| formula | space group | case | theory | remark | result |
|---|---|---|---|---|---|
| InAl$_{3}$As$_{4}$ | P-43m | Fe on the In site ($\mathrm{Fe_{In}}$), atomically ordered alloy, each species in equilibrium with its pure elemental phase | HSE | a hybrid suits this metal reservoir poorly; not checked against measurements | formation energy with Fermi level in mid gap 0.70 eV; most stable charge with Fermi level in mid gap -1 e; formation energy with Fermi level at valence band top (charge 0) 1.08 eV; formation energy with Fermi level at valence band top (charge -1) 1.77 eV |
| cubic BAs | F-43m | Re on B's site, with the pure elements as reservoirs | r2SCAN with HSE06 band edges | not checked against measurements | formation energy with Fermi level in mid gap 4.07 eV; most stable charge with Fermi level in mid gap 0.00 e |
| Zn$_{4}$SeS$_{3}$ | P-43m | W interstitial ($\mathrm{W_{i}}$), atomically ordered alloy, each species in equilibrium with its pure elemental phase | rev-vdW-DF2 with HSE06 band edges | a lower state may be missing; not checked against measurements | formation energy with Fermi level in mid gap 5.49 eV; most stable charge with Fermi level in mid gap 2 e |
| gamma-InSe | R3m | interstitial Fe, with the pure elements as reservoirs | HSE | a lower state may be missing; a hybrid suits this metal reservoir poorly; not checked against measurements | formation energy with Fermi level in mid gap 1.10 eV; most stable charge with Fermi level in mid gap 2 e; formation energy with Fermi level at valence band top (charge +2) -0.05 eV; formation energy with Fermi level at valence band top (charge +1) 0.63 eV |
| Ga$_{7}$AlAs$_{8}$ | F-43m | Te on the As site ($\mathrm{Te_{As}}$), ordered alloy, 16e site, 4 Ga neighbours at a mean 2.46 Å, pure elements as reservoirs | rev-vdW-DF2 with HSE06 band edges | not checked against measurements | formation energy with Fermi level in mid gap 0.54 eV; most stable charge with Fermi level in mid gap 1 e |
| Ge4SeS3 | P-1 | P on Se's site, an ordered alloy, with the pure elements as reservoirs | r2SCAN+rVV10 with HSE06 band edges | not checked against measurements | formation energy with Fermi level in mid gap 0.80 eV; most stable charge with Fermi level in mid gap -1 e |
| HfZrO$_{4}$ | P2$_{1}$ | Pb on the Hf site ($\mathrm{Pb_{Hf}}$), atomically ordered alloy, each species in equilibrium with its pure elemental phase | HSE | a hybrid suits this metal reservoir poorly; not checked against measurements | formation energy with Fermi level in mid gap 9.02 eV; most stable charge with Fermi level in mid gap 0.00 e; formation energy with Fermi level at valence band top (charge 0) 9.02 eV; formation energy with Fermi level at valence band top (charge -2) 15.09 eV |
| Ge4Se3S | P-1 | In on Ge's site, an ordered alloy, on the 2i site with 1 S + 2 Se neighbours at a mean 2.53 Å, with the pure elements as reservoirs | HSE | not checked against measurements | formation energy with Fermi level in mid gap -0.29 eV; most stable charge with Fermi level in mid gap -1 e; formation energy with Fermi level at valence band top (charge +1) -0.41 eV; formation energy with Fermi level at valence band top (charge 0) -0.07 eV; formation energy with Fermi level at valence band top (charge -1) 0.44 eV |
| tetragonal BaTiO$_{3}$ | - | Pd on the Ti site ($\mathrm{Pd_{Ti}}$), using elemental reference phases for the atomic chemical potentials | r2SCAN with HSE06 band edges | the perfect host is probably unstable at 0 K; not checked against measurements | formation energy with Fermi level in mid gap 9.06 eV; most stable charge with Fermi level in mid gap 0.00 e |
| Pb2ZrTiO6 | R3m | Pd on Pb's site, on the 3a site with 9 O neighbours at a mean 2.77 Å, with the pure elements as reservoirs | r2SCAN with HSE06 band edges | a lower state may be missing; not checked against measurements | formation energy with Fermi level in mid gap 2.38 eV; most stable charge with Fermi level in mid gap 0.00 e |
| cristobalite-like GeSe$_{2}$ | I-42d | Li interstitial ($\mathrm{Li_{i}}$), using elemental reference phases for the atomic chemical potentials | r2SCAN+rVV10 with HSE06 band edges | a lower state may be missing; not checked against measurements | formation energy with Fermi level in mid gap -1.77 eV; most stable charge with Fermi level in mid gap 1 e |
| wurtzite InN | P63mc | Rh on In's site, with the pure elements as reservoirs | HSE | an unsure finite-size correction; a hybrid suits this metal reservoir poorly; not checked against measurements | formation energy with Fermi level in mid gap 1.70 eV; most stable charge with Fermi level in mid gap 2 e; formation energy with Fermi level at valence band top (charge +2) 1.02 eV |
| InAl$_{7}$N$_{8}$ | Cm | Mn on the In site ($\mathrm{Mn_{In}}$), atomically ordered alloy, each species in equilibrium with its pure elemental phase | rev-vdW-DF2 with HSE06 band edges | not checked against measurements | formation energy with Fermi level in mid gap -0.25 eV; most stable charge with Fermi level in mid gap 0.00 e |
| rhombohedral Bi$_{2}$Te$_{3}$ | - | Sc on the Bi site ($\mathrm{Sc_{Bi}}$), using elemental reference phases for the atomic chemical potentials | HSE | a hybrid suits this metal reservoir poorly; not checked against measurements | formation energy with Fermi level in mid gap -2.92 eV; most stable charge with Fermi level in mid gap 0.00 e; formation energy with Fermi level at valence band top (charge 0) -2.92 eV |
| InAl3P4 | P-43m | Pd on In's site, an ordered alloy, with the pure elements as reservoirs | r2SCAN with HSE06 band edges | not checked against measurements | formation energy with Fermi level in mid gap 2.06 eV; most stable charge with Fermi level in mid gap -1 e |
| Si$_{2}$CN$_{4}$ | Aea2 | Ti interstitial ($\mathrm{Ti_{i}}$), using elemental reference phases for the atomic chemical potentials | rev-vdW-DF2 with HSE06 band edges | a lower state may be missing; not checked against measurements | formation energy with Fermi level in mid gap 0.44 eV; most stable charge with Fermi level in mid gap 0.00 e |
| rhombohedral Sb$_{2}$Te$_{3}$ | - | B on the Te site ($\mathrm{B_{Te}}$), substitutional on Wyckoff site 6c, surrounded by 3 antimony atoms at a mean 3.00 Å, atoms taken from and returned to the pure elements | HSE | an unsure finite-size correction; not checked against measurements | formation energy with Fermi level in mid gap 2.47 eV; most stable charge with Fermi level in mid gap -1 e; formation energy with Fermi level at valence band top (charge -1) 2.70 eV |
| hawleyite (CdS) | - | Ca on the Cd site ($\mathrm{Ca_{Cd}}$), using elemental reference phases for the atomic chemical potentials | HSE | not checked against measurements | formation energy with Fermi level in mid gap -2.39 eV; most stable charge with Fermi level in mid gap 0.00 e; formation energy with Fermi level at valence band top (charge 0) -2.39 eV |
| YAl3N4 | Cm | Er on Al's site, an ordered alloy, on the 2a site with 4 N neighbours at a mean 1.96 Å, with the pure elements as reservoirs | r2SCAN with HSE06 band edges | the guest's 4f shell is frozen; not checked against measurements | formation energy with Fermi level in mid gap -0.41 eV; most stable charge with Fermi level in mid gap 0.00 e |
| Al$_{2}$SbAs | P-4m2 | Cd on the Al site ($\mathrm{Cd_{Al}}$), atomically ordered alloy, each species in equilibrium with its pure elemental phase | HSE | not checked against measurements | formation energy with Fermi level in mid gap 0.99 eV; most stable charge with Fermi level in mid gap -1 e; formation energy with Fermi level at valence band top (charge -1) 1.66 eV |
| Ga$_{3}$AlP$_{4}$ | P-43m | Y on the Al site ($\mathrm{Y_{Al}}$), atomically ordered alloy, each species in equilibrium with its pure elemental phase | HSE | a hybrid suits this metal reservoir poorly; not checked against measurements | formation energy with Fermi level in mid gap 0.33 eV; most stable charge with Fermi level in mid gap 0.00 e; formation energy with Fermi level at valence band top (charge 0) 0.33 eV |
| tetragonal PbTiO3 | P4mm | C on O's site, on the 2c site with 2 Ti neighbours at a mean 1.97 Å, with the pure elements as reservoirs | r2SCAN with HSE06 band edges | not checked against measurements | formation energy with Fermi level in mid gap 6.66 eV; most stable charge with Fermi level in mid gap 4 e |
| MgZn$_{7}$Se$_{8}$ | F-43m | F interstitial ($\mathrm{F_{i}}$), atomically ordered alloy, each species in equilibrium with its pure elemental phase | rev-vdW-DF2 with HSE06 band edges | a lower state may be missing; not checked against measurements | formation energy with Fermi level in mid gap -2.39 eV; most stable charge with Fermi level in mid gap -1 e |
| rhombohedral LaAlO$_{3}$ | - | Li on the La site ($\mathrm{Li_{La}}$), using elemental reference phases for the atomic chemical potentials | r2SCAN with HSE06 band edges | not checked against measurements | formation energy with Fermi level in mid gap 5.45 eV; most stable charge with Fermi level in mid gap -2 e |